Computed values

Crystal  Symmetry  Case  Functional  Remark  Result
amorphous In-Zn mixed oxide with a molar In-to-Zn ratio of 2:1  -  O atom (bonded to 2 In and 2 Zn; 2.86 Å from the defect) at an O vacancy holding one H (charge +1; as H on metal; the missing O was bonded to 2 In and 2 Zn; nearest metals In at 2.1 Å, Zn at 2.2 Å, Zn at 2.6 Å, In at 2.6 Å and Zn at 3.3 Å)  DFT-r2SCAN  not checked against measurements; a learned potential made the glass; without the cell's charged background, about 0.2 eV higher per unit of positive charge; with the core hole its sign may differ  O 1s XPS binding energy shift (initial-state approximation) referenced to the mean of all O sites in the defect-free film 0.13 eV; initial-state ΔBE(O 1s) vs. the same atom without the defect 0.00 eV
reaction NH3* → NH2* + H* on Ru(0001) precovered with 1.9 chd per nm²  -  1.59 nm² cell, chd: 1,3-cyclohexadiene  rev-vdW-DF2  -  N-H bond length in the transition state (breaking bond) 1.55 Å; imaginary frequency of the transition state (magnitude, rigid slab) 1124 cm^-1; Bader charge on the adsorbate in the transition state (net) -0.29 e; ZPE(TS) − ZPE(reactant state) -0.25 eV
isolated system of one neutral cesium atom and one neutral tungsten atom  -  lowest electronic state found, relative to the separate atoms  scalar-relativistic LDA  not checked against measurements  interatomic potential at 0.9 Å 495.3 eV; interatomic potential at 1 Å 316.1 eV; interatomic potential at 1.1 Å 204.9 eV
an isolated pair of neutral Ru and Pt atoms  -  lowest electronic state found, relative to the separate atoms  scalar-relativistic MP2  not checked against measurements  interatomic potential at 0.4 Å 7773.6 eV; interatomic potential at 1 Å 249.6 eV
gaseous IrBr3  -  name: iridium tribromide  ωB97M-V//ωB97X-D3(BJ)  not checked against measurements; a ground state's spin is unsure  AIE 9.28 eV; adiabatic electron affinity Eea 3.56 eV; anion VDE 3.69 eV
pristine Si(001)(2×1)  -  band of the Si-C stretch of CH3 bonded to Si (mixed with the wag of SiH2 bonded to C and Ge; one mode per cell) at the reacting site after the step SiH3CH3(g) → SiH2CH3* + H* (at neighbouring atoms of two dimers in one row (bare Ge and bare Ge)), 2.4 nm² cell  r²SCAN+rVV10  the product may have lower forms  harmonic frequency ω 706 cm^-1; harmonic band position after H → D exchange 629 cm^-1
gas-phase reaction ReCp(C2H4)(CO)2 → ReCp(CO)2 + C2H4  -  -  a collision-limit estimate on ωB97M-V//PBE0-D3(BJ)  not checked against measurements  log10 k∞ (s⁻¹), upper bound, 200 °C -5.4; log10 k∞ (s⁻¹), upper bound, 300 °C -1.2; log10 k∞ (s⁻¹), upper bound, 400 °C 1.7
Cu  Fm-3m  Mn on Cu's site  DFT-PBEsol  this method missed its lab check  relaxation volume 2.2 Å^3; strain derivative of the formation energy under tensile biaxial strain in the (111) plane -30 meV/%; strain derivative of the defect formation energy under uniaxial tension along [100] -4 meV/%
AsH3 adsorbed on bare Pt(111)  -  coverage 0.94 per nm², reacted: split into As (on Pt) and 3 × H (on Pt), 3 As-H bonds opened  vdW-DF2  the same calculation in r2SCAN+rVV10 missed its lab check; other products may be lower  reactive adsorption energy from the gas (negative if exothermic) -2.64 eV
wurtzite beryllium oxide  -  H at an interstitial site (H_i)  DFT-HSE06  -  shortest H–O separation, defect charge +1 0.96 Å; shortest H–Be separation, defect charge -1 1.43 Å
D022 Al3Ta  I4/mmm  -  optB88-vdW  -  change in equilibrium volume relative to rev-vdW-DF2 0.6 %
ZrNiAl-type HfRuP  -  r2SCAN structure  HSE06 + Boltzmann transport with a constant mean free path  the same calculation in r2SCAN missed its lab check; so anisotropic that a polycrystal's value can lie far from the mean  apparent carrier density 1/(e·abs(⟨RH⟩)) at 295 K 1.35 ×10²² cm⁻³; Hall mobility μH at 295 K per nanometer of mean free path 2.39 cm²/Vs
Zn and Ge co-doped wurtzite AlN (12.5% and 12.5% of cation sites, respectively)  -  stress-free, one quasi-random Al36Zn6Ge6N48 cell, single domain  DFT-HSE06  the same calculation in r2SCAN+rVV10 missed its lab check  piezoelectric strain coefficient d33 4.4 pm/V; piezoelectric strain coefficient d31 -1.9 pm/V; piezoelectric strain coefficient d15 -3.0 pm/V; film piezoelectric modulus d33,f under substrate clamping, along c 3.30 pm/V
polar orthorhombic (Pca21) ZrO2 with Ca on 3.12% of the cation sites and compensating vacancies on 1.56% of the O sites  -  (111) film at +2% biaxial strain, one quasi-random Zr31CaO63 cell, uniform polarization reversal through the tetragonal structure  DFT (LDA)  the same calculation in r2SCAN+rVV10 missed its lab check; real films switch at far lower fields  intrinsic Ec from the steepest slope of the path (forward) 5.5 MV/cm; homogeneous-switching coercive field from the path's steepest slope, backward 4.9 MV/cm
vitreous AlN  -  reaction Al-N + HCl → Al-Cl + H-N of one molecule with one Al-N bond, at one 1.9 Å bond picked as typical, with the attacked Al bonded to 4 N, and the leaving N to 4 Al at angles of 112°, 116° and 121° to the bond  r²SCAN+rVV10  a learned potential made the glass; other bonds change too; the molecule falls apart with no barrier; the attacked bond doesn't fully break  zero-point vibrational energy correction to the reaction energy (isolated molecule and bare glass as reactants) 0.18 eV
aluminum phosphide  F-43m, no. 216  perfect dislocation of pure screw character, Burgers vector 1/2⟨110⟩, line along ⟨110⟩, core structure: shuffle set, in the middle of a six-membered ring, dipole array with cores 19 Å apart  HSE06 on r²SCAN geometries  not checked against measurements  E/L (core + elastic) 0.869 eV/Å